DFT results

Task: estimate the DD-r2SCAN result for interstitial Ge (Geᵢ) diffusion in alpha-quartz silica (path: the lowest for long-range travel along one line, charge +2) (remark: not checked against measurements).
Answer: lowest principal value of the saddle's elastic dipole less the ground state's orientation average (positive if it expands the crystal) -3.7 eV, middle principal value of the saddle's elastic dipole less the ground state's orientation average (positive if it expands the crystal) -0.4 eV and highest principal value of the saddle's elastic dipole less the ground state's orientation average (positive if it expands the crystal) 2.7 eV

Q: What does HSE06 on r2SCAN geometries give for an O atom (bonded to 2 In and 1 Ga; 2.98 Å from the defect) at an O vacancy holding one H (charge +1; as H on metal; the missing O was bonded to 2 Ga and 1 Zn; nearest metals Ga at 1.8 Å, Ga at 2.1 Å, Zn at 2.7 Å, In at 3.6 Å and In at 3.9 Å) in amorphous InGaZnO4 of low density (5.24 g/cm³) (remark: such values missed their lab check; a learned potential made the glass)?
A: The quadrupole coupling C_Q of ¹⁷O is 4.65 MHz.

Q: What does r2SCAN+rVV10 give for a polar o-phase (Pca21) HfO₂ (111) film with 5 layers of metal ions and vacuum on both sides (polar axis c, in-plane lattice relaxed, with areas as cut, with 1 × (OH⁻ added on the positive face and H⁺ added on the negative face) per 45 Å² cell) (remark: not checked against measurements)?
A: The surface energy (mean of both faces, relative to the crystal and free H2O at 0 K) is 1.2 J/m², the energy relative to the bulk monoclinic (P21/c) phase and free H2O at 0 K is 383.8 meV per cation, the energy of the crystal that it was cut from relative to the bulk monoclinic (P21/c) phase is 44.8 meV per cation and the energy change from the bare film (per pair of charges put on the faces, taking up H2O, negative if favorable) is -2.905 eV.